When triclinic Rb2CeCuCl8 (space group P-1) is calculated with r2SCAN+rVV10 shifted to the HSE06 gap, the refractive index in the long-wavelength limit is 1.78, the ε_inf is 3.17, the index of refraction at 589 nm is 1.87, the Δn (long-wavelength limit) is 0.132, the optical birefringence at 589 nm is 0.196 and the direct absorption onset at α = 1 μm⁻¹ is 2.65 eV.

When tetragonal Ca2Mg2As2O (space group I4/mmm) is calculated with r2SCAN shifted to the HSE06 gap, the refractive index in the long-wavelength limit is 2.72, the ε_inf is 7.41, the index of refraction at 589 nm is 3.15, the Δn (long-wavelength limit) is 0.055, the optical birefringence at 589 nm is 0.266 and the direct absorption onset at α = 1 μm⁻¹ is 1.85 eV.

When orthorhombic Tl2Pd3(P2O7)2 (space group Imma) is calculated with r2SCAN shifted to the HSE06 gap, the refractive index in the long-wavelength limit is 1.84, the ε_inf is 3.39, the index of refraction at 589 nm is 1.89, the Δn (long-wavelength limit) is 0.033, the optical birefringence at 589 nm is 0.047 and the Abbe coefficient is 25.

When monoclinic Rb3K2NpS6 (space group C2/m) is calculated with r2SCAN shifted to the HSE06 gap with spin–orbit coupling, the refractive index in the long-wavelength limit is 2.17, the ε_inf is 4.70, the index of refraction at 589 nm is 2.29, the Δn (long-wavelength limit) is 0.025, the optical birefringence at 589 nm is 0.029 and the direct absorption onset at α = 1 μm⁻¹ is 1.71 eV.